* Cu (111), bare, reaction C6H9* + H2 → BuCCH + H* at a full inhibitor layer of 1-hexyne (bound by BuCCH → C6H9* + ½ H2; 6.1 per nm²), supercell area of 1.48 nm²: rev-vdW-DF2//r2SCAN+rVV10 (remark: r2SCAN+rVV10 missed its lab check on layers' densities and losses; a higher saddle may lie on the way; a lower path may exist) TS energy relative to separated reactants 1.33 eV, greatest barrier out of a local minimum on the reaction path 1.08 eV